- Ba1 Fe1 Ge2 [C2/m]: r²SCAN single-crystal elastic constant C44 25.8 GPa, single-crystal elastic constant C55 40.2 GPa, single-crystal elastic constant C66 30.8 GPa, single-crystal elastic constant C15 -2.6 GPa, single-crystal elastic constant C25 -2.5 GPa, single-crystal elastic constant C35 8.7 GPa
- C14H12Fe2N2O6 [P21/c], 57Fe Mössbauer spectrum: r²SCAN+rVV10 Fe Mössbauer isomer shift with respect to α-iron -0.20 mm/s, QS(Fe) 1.91 mm/s, electric field gradient (EFG) Vzz at iron nuclei 11.2 ×10²¹ V/m², (Vxx − Vyy)/Vzz at the Fe site 0.38
- MgZrZnIn [Pmmm]: r²SCAN minimum magnesium–zinc bond distance d_min 3.01 angstrom, minimum zirconium–indium bond distance d_min 3.01 angstrom
- Ge1 In1 N2 V4 [P-6m2]: r²SCAN interband ε2 averaged over 800–2500 nm 41